1. CsCl-type TaW: RPBE (remark: doubtful: it includes the strain energy of another functional's geometry) energy difference ΔE with respect to the P2/m phase -46.92 meV atom⁻¹
2. NbMo (Pm-3m): TPSS (remark: doubtful: it includes the strain energy of another functional's geometry) energy difference ΔE with respect to the P2/m phase -61.63 meV atom⁻¹
3. TiNbN2 (I41/amd): LAK (remark: doubtful: it includes the strain energy of another functional's geometry) energy difference ΔE with respect to the P2/m phase 11.22 meV atom⁻¹
4. RuRhAl2 (Pm): PET-MAD-S 1.6 (machine-learned potential) energy difference ΔE with respect to the P2/m phase -2.89 meV atom⁻¹
5. Co3Ni (P-6m2): EAM (force field) energy difference ΔE with respect to the P2/m phase -111.0 meV atom⁻¹
6. Li4MnCo3O8 (R-3m): r²SCAN (remark: doubtful: it includes the strain energy of another functional's geometry) energy difference ΔE with respect to the P2/m phase 34.03 meV atom⁻¹